Simulation summary

When TiCu3NaSe4 (P-43m, No. 215) is calculated with GGA-PBE, the formation energy is -0.69 eV/atom.
We ran r²SCAN on a CuPt-ordered GaInSb2(11-20) slab (R3m, No. 160) (film thickness 8.9 Å) and found that its calculated smallest direct gap is 1.144 eV. As measured, bulk Ga0.5In0.5Sb (alloy, F-43m) has a band gap of 0.34 eV.
When a NiIr2Si6(100) slab (I4/mmm, No. 139) (film thickness 7.9 Å) is calculated with r²SCAN, the work function is 4.97 eV.
When a neutral vacant antimony site (next to 1 Ga and 3 In) in AlGaIn2Sb4 (Pm, No. 6) (supercell of 32 atoms) is calculated with HSE (remark: doubtful), the net spin moment of the cell is 0.000 μB and the largest spin moment on one atom is 0.000 μB.